## Sc2FeSi2(001) surface [C2/m, No. 12], terminated by Sc over Si
r²SCAN results
surface energy: 1.51 J/m2

## B2 TaRu(100) surface, terminated by a half-occupied layer of Ru over Ta
r²SCAN results
surface energy: 2.54 J/m2

## WOF3(001) surface [P212121, No. 19], terminated by a half-occupied layer of F over W, OF, OF, W, 4 F and W
r²SCAN+U results
surface energy: 0.42 J/m2

## Zn4MnTe5 [Cm], (010) surface, ending in Zn4MnTe5 over Zn4MnTe5
r²SCAN+rVV10 results
surface energy: 0.46 J/m2

## MgIr3Ga2(001) surface [P4/mmm, No. 123], terminated by a half-occupied layer of Ir over Ga
r²SCAN results
surface energy: 2.34 J/m2

## alpha-quartz silicon(IV) oxide(01-11) surface, terminated by O over Si
r²SCAN results
surface energy: 1.14 J/m2
experiment: SiO2 (quartz, P3121): mean surface energy = 0.78 J/m² (powder)

## Mg3ReH7 [P63/mmc], (11-20) surface, ending in half a plane of H over Mg3ReH3
r²SCAN results
surface energy: 0.60 J/m2

## LiYbCu2P2(01-11) surface [P-3m1, No. 164], terminated by a half-occupied layer of Li over Cu
r²SCAN results
surface energy: 0.89 J/m2

## icosahedral boron arsenide (B6As), (10-11) face, terminated by As over B
r²SCAN results
surface energy: 2.24 J/m2

## SrZn(CO3)2(0001) surface [R-3, No. 148], terminated by a half-occupied layer of Zn over CO3
r²SCAN results
surface energy: 0.67 J/m2

## YZnPO(0001) surface [R-3m, No. 166], terminated by Zn over P
r²SCAN results
surface energy: 0.54 J/m2

## FeNi4 [I4/m], (110) surface, ending in Ni over Ni and Fe
r²SCAN results
surface energy: 2.67 J/m2

## Li2AgSb(110) surface [F-43m, No. 216], terminated by Li2AgSb over Li2AgSb
r²SCAN results
surface energy: 0.53 J/m2

## orthorhombic Mo4O11(010) surface [Pnma, No. 62], terminated by a half-occupied layer of O over Mo4O4
r²SCAN results
surface energy: 0.69 J/m2

## LiSr3IrO6 [C2/c], (010) surface, ending in 2 Sr over 2 O
r²SCAN results
surface energy: 1.02 J/m2

## B20 manganese silicide(100) surface, terminated by MnSi over MnSi
r²SCAN results
surface energy: 1.86 J/m2

## Ba2CrO3F(001) surface [P4/nmm, No. 129], terminated by F over Ba
r²SCAN+U results
surface energy: 0.26 J/m2

## V7Ge(111) surface [Pm-3, No. 200], terminated by a half-occupied layer of V over 3 V
r²SCAN results
surface energy: 2.71 J/m2

## Y3RhSi3(20-1) surface [C2/m, No. 12], terminated by Y over YSi
r²SCAN results
surface energy: 1.09 J/m2

## MgAlF5 [Immm], (101) surface, ending in half a plane of AlF2 over F
r²SCAN results
surface energy: 0.75 J/m2

## monoclinic Cu2GeS3 [Cc], (010) surface, ending in CuGeS2 over Cu2S2
r²SCAN results
surface energy: 0.48 J/m2

## Y2Sc2O(110) surface [P4/mmm, No. 123], terminated by a half-occupied layer of Sc2O over 2 Y
r²SCAN results
surface energy: 1.18 J/m2

## ordered Mg0.8Zn0.2O(201) surface [C2/m, No. 12], terminated by a half-occupied layer of Zn over O
r²SCAN results
surface energy: 1.44 J/m2

## mullite-type Bi2Ga4O9(010) surface, terminated by Bi (out of BiGa) over 2 O, Ga (out of BiGa), O, O, Ga2O, O, O, BiGa, 2 O, 2 O, BiGa and O
r²SCAN results
surface energy: 0.77 J/m2